First-principles data

[r2SCAN+rVV10 with HSE06 band edges] Pm-3m CsHgF3(100) with a P4mm BaTiO3(100) overlayer: valence band lineup (BaTiO3 measured from CsHgF3) = -0.281 eV, conduction band lineup (BaTiO3 measured from CsHgF3) = 0.672 eV
[r2SCAN+rVV10 with HSE06 band edges] Pnma Mg2SiO4(010) with a Cmc2_1 Si2N2O(110) overlayer: valence band lineup (Si2N2O measured from Mg2SiO4) = 1.58 eV, conduction band lineup (Si2N2O measured from Mg2SiO4) = 1.45 eV
[r2SCAN+rVV10] P4/mbm Ta3B2(100) on Imma SiB3(100) (remark: this method failed a lab check: work of separation): ideal work of separation = 5.33 J m-2
[r2SCAN+rVV10 with HSE06 band edges] I4/mmm CaO2(001) on P63/mmc WSe2(0001): valence band lineup (CaO2 measured from WSe2) = -1.54 eV, conduction band lineup (CaO2 measured from WSe2) = 2.15 eV
[r2SCAN+rVV10 with HSE06 band edges] Fm-3m RbCl(110) with an I4_1/amd GdVO4(100) overlayer (remark: 4f levels left out): valence band lineup (GdVO4 measured from RbCl) = 0.0972 eV, conduction band lineup (GdVO4 measured from RbCl) = -1.74 eV
[r2SCAN+rVV10] F-43m GaSb(111)A on P63/mmc MoSe2(0001): ideal work of separation = 0.336 J m-2, closest atomic contact across the interface = 3.35 Å, interfacial dipole shift = -0.0465 eV
[HSE06 + spin-orbit coupling] junction between In0.625Ga0.375As0.875Sb0.125 and GaSb, (001) orientation, at the in-plane lattice constant of GaSb: conduction band lineup (GaSb measured from In0.625Ga0.375As0.875Sb0.125) = 0.849 eV, valence band lineup (In0.625Ga0.375As0.875Sb0.125 measured from GaSb) = -0.365 eV, calculated energy gap of In0.625Ga0.375As0.875Sb0.125 = 0.106 eV, calculated energy gap of GaSb = 0.589 eV
[r2SCAN+rVV10] P-4m2 InGaSb2(112) [zincblende (110)] on Ia-3 Y2O3(110): ideal work of separation = 0.532 J m-2, closest atomic contact across the interface = 1.87 Å, interfacial dipole shift = 1.41 eV
[HSE06 with r2SCAN's spin-orbit shift] CdBr2/WSeTe bilayer: calculated energy gap of WSeTe = 1.49 eV, calculated energy gap of CdBr2 = 4.38 eV
[r2SCAN+rVV10] Fm-3m Cu(100)/P2_12_12_1 ZnO2H2(101) interface: closest atomic contact across the interface = 2.05 Å, interfacial dipole shift = 0.294 eV
[r2SCAN+rVV10] CrScC2 [P6_3/mmc]: magnetic moment per atom = 0.00 μB per atom
[r2SCAN+rVV10] F-43m AlSb(110) on Im-3 CoSb3(110): closest atomic contact across the interface = 2.39 Å
[r2SCAN+rVV10 with HSE06 band edges] P4mm BaTiO3(100) with a Fm-3m NaCl(100) overlayer: valence band lineup (NaCl measured from BaTiO3) = -0.190 eV, conduction band lineup (NaCl measured from BaTiO3) = 3.21 eV
[r2SCAN+rVV10] Im-3m Fe(110)/Fm-3m Au(110) interface: ideal work of separation = 3.54 J m-2, closest atomic contact across the interface = 2.58 Å, contact potential difference Φ(Fe) − Φ(Au) = -0.185 eV
[r2SCAN+rVV10] P6/mmm LaCu2(10-11) on Pm-3m SrTiO3(100) (remark: this method failed a lab check: work of separation): ideal work of separation = 2.31 J m-2
[r2SCAN+rVV10] I4/mmm Bi2O2Te(101)/P-3m1 La2O3(01-11) interface: ideal work of separation = 0.916 J m-2, closest atomic contact across the interface = 2.14 Å, interfacial dipole shift = 0.588 eV